| Crystal | Space group | System | Method | Result | lab value |
|---|---|---|---|---|---|
| Ru3NbTaTi | Pmm2 | under biaxial strain of -2.25% in the (001) plane | DFT-PBEsol | volume 14.8 Å³/atom | - |
| CdI2-type platinum(IV) selenide | - | under 1 GPa | PBE+D3(BJ) | lowest optical phonon at the zone centre (negative if imaginary) 161.0 cm⁻¹ | - |
| Ga5PAs4 | Cm | - | MACE-MPA-0 (machine-learned potential) | bulk modulus 69 GPa | - |
| 15R-ZnS | R3m | started as R3m (form 2) | DFT (r2SCAN) | calculated band gap 2.60 eV | ZnS (phase not stated): band gap = 3.68 eV (bulk, approximate value) |